Simulation summary

formula & system & functional & remark & result \\
\hline
the reaction CH3OH* → CH2OH* + H* on Ru(0001) precovered with 1.9 chd per nm² & 1.59 nm² cell, chd: 1,3-cyclohexadiene & harmonic transition-state theory on optB88-vdW//rev-vdW-DF2 & the same calculation in rev-vdW-DF2 missed its lab check on clean surfaces' barriers & log10 of the forward rate coefficient in s⁻¹ at 200 °C 3.9; log10 of the forward rate coefficient in s⁻¹ at 300 °C 5.3; log10 of the forward rate coefficient in s⁻¹ at 400 °C 6.3; log10 k$_b$ (s⁻¹ per site, unit coverages) at 300 °C 5.8 \\
Rh(CH$_2$CHCH$_2$)(CO)$_2$(a) → Rh(CO)$_2$(a) + CH$_2$CHCH$_2$(a) on the rhodium (100) surface & - & harmonic transition-state theory on r²SCAN+rVV10//rev-vdW-DF2 & the same calculation in rev-vdW-DF2 missed its lab check on barriers; it probably has a faster way to split & log10 of the forward rate coefficient in s⁻¹ at 200 °C 10.8; log10 of the forward rate coefficient in s⁻¹ at 300 °C 11.3; log10 of the forward rate coefficient in s⁻¹ at 400 °C 11.7; log10 k$_b$ (s⁻¹ per site, unit coverages) at 300 °C 7.1; log10 of the reactive sticking probability at 300 °C 0.0 \\